SnS-type SnSiSSe monolayer with Si and Se on top and Sn and S on the bottom, polar initial guess, then relaxed by r2SCAN+rVV10 (remark: not checked against measurements; another form is lower than the polar one) => lattice parameter in the armchair direction 4.683 Å, unit-cell length along the zig-zag direction 3.708 Å, vertical distance between the topmost and bottommost atoms 2.70 Å, metal off-centring along the armchair axis 0.626 Å, change in electrostatic potential from the vacuum below to the vacuum above -0.956 V
an SnS-type monolayer of PbSnSSe (Sn and S above, Pb and Se below), relaxed from a polar start by r2SCAN+rVV10 (remark: not checked against measurements; another form is lower than the polar one) => lattice parameter in the armchair direction 4.421 Å, unit-cell length along the zig-zag direction 4.165 Å, vertical distance between the topmost and bottommost atoms 2.93 Å, metal off-centring along the armchair axis 0.323 Å, in-plane 2D electric polarization 243 pC/m, change in electrostatic potential from the vacuum below to the vacuum above -0.712 V